Compound & System & Theory & Remark & Result \\
\hline
vitreous Na2Si2O5 & reaction Na-O + NH3 → Na-NH2 + H-O of one molecule with one Na-O bond, at a representative 2.33 Å Na–O bond, with the attacked Na coordinated by 5 O, and the leaving O by 1 Si and 3 Na at 94°, 101° and 113° to that bond & r2SCAN+rVV10 & this method missed its lab check on reaction energies; a learned potential made the glass; other bonds change too; the search is unsure in glasses with a metal; the attacked bond doesn't fully break & Gibbs energy of reaction ΔrG (25 °C, all partial pressures 1 bar) 2.17 eV; Gibbs energy of reaction ΔrG (400 °C, all partial pressures 1 bar) 2.78 eV; Gibbs energy of reaction ΔrG (900 °C, all partial pressures 1 bar) 3.55 eV \\
non-crystalline SiOCN with 11 atom % H (represented by Si40O40N18C10H14) & reaction Si-N + H2S → Si-SH + H-N of one molecule with one Si-N bond, single representative site, d(Si–N) = 1.81 Å, attacked Si coordination: 2 O + 2 N, leaving N coordination: 3 Si, ∠Si–N–Si = 106° and 127° to the breaking bond & r2SCAN+rVV10 & this method missed its lab check on reaction energies; the glass is a bond-switching model & Gibbs energy of reaction ΔrG (25 °C, all partial pressures 1 bar) 1.95 eV; Gibbs energy of reaction ΔrG (400 °C, all partial pressures 1 bar) 2.61 eV; Gibbs energy of reaction ΔrG (900 °C, all partial pressures 1 bar) 3.45 eV \\
amorphous silicon oxycarbide with 9% C and no H (modelled as Si42C10O64) & reaction Si-O + H2S → Si-SH + H-O of one molecule with one Si-O bond, at one 1.66 Å bond picked as typical, with the attacked Si bonded to 3 O and 1 C, and the leaving O to 2 Si at an angle of 129° to the bond & r2SCAN+rVV10 & this method missed its lab check on reaction energies; the glass is a bond-switching model; other bonds change too & Gibbs energy of reaction ΔrG (25 °C, all partial pressures 1 bar) 2.48 eV; Gibbs energy of reaction ΔrG (400 °C, all partial pressures 1 bar) 3.11 eV; Gibbs energy of reaction ΔrG (900 °C, all partial pressures 1 bar) 3.89 eV \\
amorphous Hf2Si2O5N2 & reaction Si-N + H2 → Si-H + H-N of one molecule with one Si-N bond, at one 1.74 Å bond picked as typical, with the attacked Si bonded to 1 O and 3 N, and the leaving N to 2 Si and 1 Hf at angles of 91° and 138° to the bond & r2SCAN+rVV10 & this method missed its lab check on reaction energies; a learned potential made the glass; the search is unsure in glasses with a metal; the attacked bond doesn't fully break & Gibbs energy of reaction ΔrG (25 °C, all partial pressures 1 bar) 1.71 eV; Gibbs energy of reaction ΔrG (400 °C, all partial pressures 1 bar) 2.21 eV; Gibbs energy of reaction ΔrG (900 °C, all partial pressures 1 bar) 2.89 eV \\
vitreous WO3 & reaction W-O + NH3 → W-NH2 + H-O of one molecule with one W-O bond, single reaction site picked for a low TS: breaking bond 1.94 Å, first shell of attacked W 5 O, first shell of leaving O 2 W, angle at leaving atom 105° & r2SCAN+rVV10 & this method missed its lab check on reaction energies; a learned potential made the glass; other bonds change too; its cells are open ones, with large voids; the search is unsure in glasses with a metal; counted from a lower form of the glass & Gibbs energy of reaction ΔrG (25 °C, all partial pressures 1 bar) -0.23 eV; Gibbs energy of reaction ΔrG (400 °C, all partial pressures 1 bar) 0.38 eV; Gibbs energy of reaction ΔrG (900 °C, all partial pressures 1 bar) 1.14 eV \\
amorphous organosilicate dielectric (SiCOH) containing one -CH3 group per silicon atom (simulated as Si22C22O33H66) & reaction Si-CH3 + CH3OH → Si-OCH3 + CH4 of one molecule with one Si-CH3 bond, attack on Si bonded to 3 O and 1 C, cleaving one typical 1.84 Å bond to C that carries 3 H and 1 Si, at 110°, 111° and 112° to that bond & r2SCAN+rVV10 & this method missed its lab check on reaction energies; the glass is a bond-switching model & ΔGr (byproduct removed to the gas phase, T = 25 °C, pi = 1 bar for every gas) -1.12 eV; ΔGr (byproduct removed to the gas phase, T = 400 °C, pi = 1 bar for every gas) -1.00 eV; ΔGr (byproduct removed to the gas phase, T = 900 °C, pi = 1 bar for every gas) -0.84 eV \\
P2O5-SiO2 glass with an atomic ratio Si:P of 8:1 (model composition Si32P4O74) & reaction P-O + CH3OH → P-OCH3 + H-O of one molecule with one P-O bond, at one 1.58 Å bond of the attacked PO4 unit, selected for low transition-state energy, the leaving O bridging 1 P and 1 Si at an angle of 137° & r2SCAN+rVV10 & this method missed its lab check on reaction energies; the glass is a bond-switching model & Gibbs energy of reaction ΔrG (25 °C, all partial pressures 1 bar) 0.30 eV; Gibbs energy of reaction ΔrG (400 °C, all partial pressures 1 bar) 1.03 eV; Gibbs energy of reaction ΔrG (900 °C, all partial pressures 1 bar) 1.96 eV \\
amorphous SiOₓ with x = 1.5 (modelled as Si44O66) & reaction Si-O + HCl → Si-Cl + H-O of one molecule with one Si-O bond, at one 1.63 Å bond picked for a low product, with the attacked Si bonded to 4 O, and the leaving O to 2 Si at an angle of 153° to the bond & r2SCAN+rVV10 & this method missed its lab check on reaction energies; the glass is a bond-switching model & Gibbs energy of reaction ΔrG (25 °C, all partial pressures 1 bar) 0.33 eV; Gibbs energy of reaction ΔrG (400 °C, all partial pressures 1 bar) 0.90 eV; Gibbs energy of reaction ΔrG (900 °C, all partial pressures 1 bar) 1.63 eV \\